harmonic transition-state theory on rev-vdW-DF2 run on elementary step CNH(ads) → NH(ads) + C(ads) on tetragonal WSi₂(112) with Si termination (remark: this method missed its lab check on barriers; the surface itself rearranges; the barrier may be too low, as DFT didn't follow the whole path) finished: log10 of the forward rate constant in s⁻¹ (200 °C) = 3.8, log10 of the forward rate constant in s⁻¹ (300 °C) = 5.5, log10 of the forward rate constant in s⁻¹ (400 °C) = 6.7, log10 of the backward rate constant in s⁻¹ (300 °C, per site at unit coverages) = 2.3
rev-vdW-DF2//r2SCAN+rVV10 run on amorphous Si₃N₄ surface with 4.3 NH₂ nm⁻² and 4.3 NH nm⁻², reaction N-H* + WCl5 → N-WCl4* + HCl, 1.16 nm² cell (remark: not checked against measurements; its edge-sharing tetrahedra may be unusually reactive; one patch of a glass that a learned potential made; other bonds change too; the slab has a lower form) finished: reaction energy (from the separated reactants to the adsorbed products) = -1.87 eV, reaction energy (from the separated reactants to the separated products) = -1.80 eV, desorption energy of the gaseous product = 0.07 eV